rev-vdW-DF2 gives the band of the Si-O stretch of OH bonded to Si (3 modes per cell) at the reacting site before the step O-H* + SiMe3(NMe2) → O-SiMe3* + HNMe2 on α-quartz SiO2(0001) surface with 9.7 geminal silanols/nm² (supercell cross-section 1.4 nm²) (remark: such values missed their lab check in r2SCAN+rVV10; less sure, as it couples to atoms that were held) an intensity-weighted mean harmonic frequency of 896 cm⁻¹.